Calculated properties

## single gas-phase pair of neutral Be and S atoms, state: lowest found, energy reference: free atoms
scalar-relativistic LDA results
remark: not checked against measurements
interaction energy (0.07 Å apart): 8347.2 eV
interaction energy (0.1 Å apart): 4967.6 eV
interaction energy (0.125 Å apart): 3497.1 eV
interaction energy (0.15 Å apart): 2590.2 eV
interaction energy (0.2 Å apart): 1580.3 eV
interaction energy (0.25 Å apart): 1051.0 eV

## model SiOCH: methylated a-SiO2, 2.8 Si-CH3 nm⁻², 1.4 OH nm⁻², Si2Cl6 adsorbed on a full inhibitor layer of (dimethylamino)trimethylsilane (bound by SiMe3(NMe2) + H* → SiC3H9* + C2H7N; 0.7 per nm²), in-plane cell area 1.45 nm²
HSE06-D3(BJ)//r2SCAN+rVV10 results
remark: not checked against measurements; one patch of a glass that a learned potential made; the slab may have a lower form
molecular adsorption energy (negative if bound): -0.68 eV

## reaction SiCl* + H* → HCl* + Si* on Co/Si-terminated CoSi(100) precovered with 16.2 Si per nm², slab cell with a surface area of 1.17 nm²
harmonic transition-state theory on RPBE//rev-vdW-DF2 results
remark: the surface itself rearranges; the layer rearranges into a lower form than its reference; the barrier may be far too high, as the path may not begin at the reactant's lowest pose; the layer is metastable
log10 of the backward rate constant in s⁻¹ (300 °C, per site at unit coverages): 4.4

## polar orthorhombic (Pca21) HfO2 with W on 12.5% of the cation sites and compensating vacancies on 6.25% of the cation sites, stress-free, one quasi-random Hf26W4O64 cell
LDA results
remark: not checked against measurements
lattice constant a: 5.187 Å
lattice constant b: 4.959 Å
lattice constant c: 5.003 Å

## removal of one neutral fluorine atom from gaseous SiFCl3⁻ to leave SiCl3⁻
ωB97M-V//ωB97X-D3(BJ) results
remark: not checked against measurements
dissociation energy at 0 K: 4.18 eV

## 4H-SiC, pair made of an oxygen substitutional on carbon and a boron substitutional on carbon, lowest-energy configuration for each charge state
r2SCAN results
remark: not checked against measurements
transition level above valence band (+1/0): 1.96 eV
pressure coefficient of the transition level's height above the valence band (+1/0): 15 meV/GPa
pressure coefficient of the transition level's depth below the conduction band (+1/0): -13 meV/GPa

## IrAl (space group Pm-3m), isolated 1.06 nm thick (110) slab, 5 layers of atoms, upper face decorated with ordered hydrogen adatoms at an areal density of 7.9 nm⁻²
r2SCAN results
remark: this method missed its lab check on elements' work functions
work function (mean of the top and bottom faces): 5.12 eV

## monoclinic ZrO2 (space group P21/c), zirconium–oxygen divacancy, lowest-energy configuration for each charge state
r2SCAN results
remark: not checked against measurements
relaxation volume (charge -3, Fermi level at the valence band top): 8.8 Å³
relaxation volume (charge -3, Fermi level at the conduction band bottom): 8.4 Å³

## bond-breaking step SiF2* → SiF* + F* on oxygen-precovered molybdenum (110), 10.7 O nm⁻², slab cell with a surface area of 1.12 nm²
harmonic transition-state theory on optB88-vdW//rev-vdW-DF2 results
remark: the same calculation in rev-vdW-DF2 missed its lab check on clean surfaces' barriers; the layer rearranges into a higher form than its reference, and a lower one may exist; the layer has a lower arrangement that the search missed
log10 of the forward rate constant in s⁻¹ (200 °C): 4.3
log10 of the forward rate constant in s⁻¹ (300 °C): 5.7
log10 of the forward rate constant in s⁻¹ (400 °C): 6.7

## Cl/β-Si3N4(0001) (bare surface), adsorbate surface density 0.67 × 10¹⁸ m⁻²
rev-vdW-DF2//r2SCAN+rVV10 results
remark: not checked against measurements; the surface is metastable, as it has a lower form
adsorption energy (negative if bound): -3.21 eV
adsorption energy (against half a free Cl2 molecule): -1.80 eV

## NiSi2 (space group Fm-3m), free-standing 0.63 nm diameter [110] nanowire, 9 atoms per repeat, as Ni3Si6, 300 K, current along the wire
RPBE on rescaled r2SCAN geometries results
remark: not checked against measurements
ballistic conductance (Fermi level shifted by -0.2 eV): 5.61 G₀
ballistic conductance (Fermi level shifted by -0.1 eV): 4.98 G₀
ballistic conductance (Fermi level shifted by +0.1 eV): 4.42 G₀
ballistic conductance (Fermi level shifted by +0.2 eV): 4.69 G₀

## dissociation of an isolated NFCl2 molecule into NFCl and Cl⁻ upon capture of a free electron
ωB97M-V//ωB97X-D3(BJ) results
remark: not checked against measurements
thermochemical threshold energy at 0 K: -2.07 eV

## gas-phase reaction AlCl3 + HF → AlFCl2 + HCl
CCSD(T)//PBE0-D3(BJ) results
reaction enthalpy at 298 K: -25.7 kJ/mol

## clean TiN(100) surface, ordered monolayer of the alkyne C10H18 (R-C≡CH → RCC* + ½ H2, R = octyl)
rev-vdW-DF2 results
remark: not checked against measurements; a small difference, which magnifies errors
reaction energy per added molecule (on going from 3.20 to 3.74 per nm², negative if favourable): -1.1 eV
reaction energy per added molecule (on going from 3.74 to 4.48 per nm², negative if favourable): -1.0 eV

## La-substituted wurtzite Al0.75Sc0.25N (8.33% cation-site substitution), (0001) growth plane, -2% biaxial strain, disorder represented by a single quasi-random Al32Sc12La4N48 supercell
r2SCAN+rVV10 results
mean Born effective charge of N (perpendicular to c): -2.85 e
mean Born effective charge of N (along c): -2.96 e

## Ru(0001), with a quarter layer of O in hcp hollows (2×2), surface Ru atom (bonded to 9 Ru, and to C and Al of the adsorbate; 1.1 Å below the adsorbate-free surface's top heavy atom) beside intact adsorbed AlMe3, coverage 0.99 per nm²
RPBE ΔSCF on r2SCAN+rVV10 geometries results
remark: its lab check passed, but had no case like this; partly dissociated, with a bond stretched by over 18%; at best metastable, as a reacted form is lower
core-level Ru 3d5/2 binding energy (from the Fermi level, calibrated to one measured line): 279.65 eV
core-level Ru 3d5/2 binding-energy shift (relative to the substrate's own line): -0.34 eV

## bare W(110) surface, reaction [C5H7O2]* + MoCl5 → Cl* + [C5H7O2]MoCl4* at a full inhibitor layer of acetylacetone (enol) (bound by Hacac → C5H7O2* + ½ H2; 2.7 per nm²), in-plane cell area 1.48 nm²
optB88-vdW//r2SCAN+rVV10 results
remark: not checked against measurements; a lower path may exist; the top may be a constrained point on the way into the layer
transition-state energy (relative to the separated reactants): -0.57 eV

## single N-for-O substitution in an amorphous oxide with cation composition In:Ga:Zn = 1:1:2, 4-site average, replaced O surrounded by 2 Ga and 1 Zn
HSE06 results
remark: a learned potential made the glass; not checked against measurements, and a related check on crystals missed
reaction energy of filling the O vacancy (negative if favourable) (from ½N2, charge 0 when empty and -1 when filled, Fermi level at the conduction band minimum): -0.09 eV

## gas-phase dissociative ionization e⁻ + MoCl4(NEt2) → MoCl3(NEt2) + Cl⁺ + 2 e⁻
B2GP-PLYP-D3(BJ)//ωB97X-D3(BJ) results
remark: not checked against measurements
thermochemical threshold energy at 0 K: 15.39 eV

## clean NiAl(110), surface Ni atom (bonded to 6 Al and 3 Ni, and to Mo of the adsorbate; 0.3 Å below the adsorbate-free surface's top heavy atom) beside intact adsorbed MoF6, adsorbed at a surface density of 1.08 × 10¹⁴ per cm²
RPBE ΔSCF on r2SCAN+rVV10 geometries results
remark: its lab check passed, but had no case like this; partly dissociated, with a bond stretched by over 18%
core-level Ni 2p3/2 binding energy (from the Fermi level, calibrated to one measured line): 852.91 eV
core-level Ni 2p3/2 binding-energy shift (relative to the substrate's own line): 0.04 eV

## gaseous Mg(OH)(OtBu), name: (tert-butoxo)(hydroxo)magnesium
PBE0-D3(BJ)//ωB97X-D3(BJ) results
remark: not checked against measurements
vertical ionization energy: 9.03 eV
adiabatic ionization energy: 8.62 eV
adiabatic electron affinity: 0.53 eV
anion vertical detachment energy: 1.30 eV

## amorphous InGaZnO4, In atom (bonded to 4 O; 3.37 Å from the defect) at an O vacancy (charge +2; the missing O was bonded to 2 In and 1 Ga; nearest metals Ga at 2.1 Å, In at 2.5 Å, In at 2.5 Å, Ga at 2.6 Å and Ga at 3.3 Å)
LAK on r2SCAN geometries results
remark: such values missed their lab check, which had only other elements; a learned potential made the glass; the sign means little, as η is near 1
quadrupole coupling C_Q of ¹¹⁵In: 176 MHz

## the gas-phase dissociation Si(iPr)Cl2 → Si(iPr)Cl + Cl
B2GP-PLYP-D3(BJ)//ωB97X-D3(BJ) results
remark: not checked against measurements
bond dissociation energy at 0 K: 3.43 eV

## B-substituted wurtzite AlN (25% cation-site substitution), 0 GPa, one Al36B12N48 quasirandom supercell, spatially uniform +P to −P switching through P6_3/mmc
r2SCAN+rVV10 results
remark: this method missed its lab check; real films switch at far lower fields
intrinsic coercive field from the path's steepest slope (forward): 29.7 MV/cm
intrinsic coercive field from the path's steepest slope (backward): 32.5 MV/cm

## HF attack on a GeH(OH)2-SiH3 cluster representing SiGe with Ge–Si bond rupture in aqueous medium, associative attack at 1 molar etchant, with 3 more water molecules included explicitly
ωB97M-V/C-PCM//B3LYP-D4 results
remark: this method missed its lab check; in ωB97M-V/SMD it lies below a neighboring minimum, so is no barrier from that side
Gibbs energy of the first transition state relative to the separated reactants (Ge-F forms and 2 H transfers, 25 °C): 51.8 kJ/mol
Gibbs energy of the third transition state relative to the separated reactants (2 H transfers, 25 °C): 158.9 kJ/mol

## CoCl2(ads) on CoSi2(111) with Si termination
detailed balance with unit sticking on optB88-vdW//rev-vdW-DF2 results
remark: the same calculation in rev-vdW-DF2 missed its lab check on binding energies
log10 of the desorption rate constant in s⁻¹ (200 °C): -17.6
log10 of the desorption rate constant in s⁻¹ (300 °C): -11.5
log10 of the desorption rate constant in s⁻¹ (400 °C): -7.3

## HfO2 on In3GaZn2O8 (both amorphous), model's only O atom bonded to one Ga, one Hf and one Zn in the amorphous In3GaZn2O8 in a stack
PBEsol on HSE06 geometries results
remark: atoms' shifts narrowly missed their lab check; one small model of the interface
initial-state O 1s binding-energy shift (relative to the mean line inside the amorphous In3GaZn2O8): -0.32 eV

## GB diffusion of Cd in fcc Cu, Σ9 (221)[1-10] symmetric tilt boundary
PBEsol results
remark: the same calculation in r2SCAN missed its lab check; may depend on the cell's width
migration barrier of the Cd interstitial or interstitialcy (along [11-4]): 0.78 eV

## adsorbed CHNHC on Ni(111)
rev-vdW-DF2 results
remark: this method missed its lab check
formation energy (against CH4(g), NH3(g) and H2(g)): 3.41 eV

## gas-phase reaction Li(Me-amd) → Li + Me-amd, Me-amd: N,N'-dimethylacetamidinato
a collision-limit estimate on ωB97M-V//PBE0-D3(BJ) results
remark: not checked against measurements
log10 of an upper bound on the high-pressure rate constant in s⁻¹ (200 °C): -24.2
log10 of an upper bound on the high-pressure rate constant in s⁻¹ (300 °C): -17.1
log10 of an upper bound on the high-pressure rate constant in s⁻¹ (400 °C): -12.1

## the reaction 3 RhF6(g) + 17/4 Si2H6(g) → Rh3Si4(s) + 9/2 SiF4(g) + 51/4 H2(g)
rev-vdW-DF2 results
remark: this method missed its lab check, putting depositions too far uphill
electronic reaction energy: -51.17 eV
reaction free energy with each gas at 1 bar (200 °C): -56.23 eV
reaction free energy with each gas at 1 bar (300 °C): -57.19 eV
reaction free energy with each gas at 1 bar (400 °C): -58.17 eV

## gaseous Al(SH)2⁻, singlet, anion of: bis(sulfanyl)aluminium
ωB97X-D3(BJ) results
Al-S distance (center to ligand): 2.323 Å
S-Al-S angle: 92 degrees